Computed values

Calculations on Ag$_2$BiK$_3$NaSb in Pm with PBEsol yield a hole eff. mass (directional harmonic avg.) of 0.993 m0, a shear modulus (VRH average) of 9.47 GPa, a Hill-averaged Young's modulus of 24.44 GPa, a highest zone-center phonon frequency of the computed cell of 189.9 cm⁻¹, a mixing energy relative to Na$_4$Ag$_2$SbBi and K$_4$Ag$_2$SbBi in the Amm2 structure of 11.24 meV/atom and a Hill-averaged Poisson ratio of 0.290.